First-principles data

free-standing wurtzite (P6_3mc) GaN(10-10) slab with 6 cation layers, εxx = εyy = +2%, clean slab
functional: one-shot HSE06 on r²SCAN+rVV10 orbitals and geometries
remark: not checked against measurements; the k-mesh can miss a band edge
electron affinity (from the bulk band edge, mean of both faces): 3.69 eV

layer-ordered wurtzite AlN with Sc on 33.3% of cation sites, all in every second (0001) cation layer, relaxed lattice, Al32Sc16N48 simulation cell
functional: DFT-HSE06
remark: the same calculation in r2SCAN+rVV10 missed its lab check
optical permittivity perpendicular to c: 4.79
optical permittivity along c: 4.86